Calculated properties

According to rev-vdW-DF2, MnGeO2 [#36] has a ΔHf of -1.28 eV/atom.
At the r2SCAN meta-GGA level, AgCo6Ni [#123] shows a volume per atom of 11.7 A^3/atom.
According to PBEsol+D3, boron(III) bromide [#176] (8 GPa) has an elastic stiffness coefficient c33 of 79.22 GPa, an elastic stiffness coefficient c44 of 15.53 GPa and a VRH Poisson's ratio of 0.292.
At the r2SCAN meta-GGA level, Ag2Ba2Te2Se [#12] shows a volume per atom of 34.1 A^3/atom.
According to GGA-PBEsol, zirconium(IV) oxide [#62] (cell parameters taken from TiO2) has an effective mass of electrons of 1.21 m_0.
According to GGA-PBEsol, GdCuSTe [R-3m] (-0.5% uniaxial strain along [0001]) has an a of 4.385 Å, a lattice constant c of 33.18 Å, a mass per unit volume of 6.860 g/cm^3, a ⟨dNN⟩ of 2.643 Å, a minimum first-shell coordination distance d_min of S of 2.661 Å and a d_max from S to its first coordination shell of 2.806 Å.
According to HSE06 hybrid DFT, Y2Zr2O7 [Fd-3m] (+3.6% uniaxial strain along [001], other dimensions held) has a ⟨dNN⟩ of 2.147 Å, a minimum first-shell coordination distance d_min of Y of 2.294 Å and a d_max from Y to its first coordination shell of 2.545 Å.
At the r2SCAN meta-GGA level, NbTi2RuN4 [#160] shows a mass per unit volume of 7.171 g/cm^3, a ⟨dNN⟩ of 2.102 Å, an a of 3.095 Å, a lattice constant c of 28.95 Å and a mean bond length between the Ru site and its 6 nearest neighbours of 2.160 Å.